Calculated properties

PbGeF6 (R-3); r2SCAN+rVV10; D_calc 6.67 g/cc; signed distance to the hull of all other phases (positive above) -99 meV atom⁻¹; E_coh 4.29 eV per atom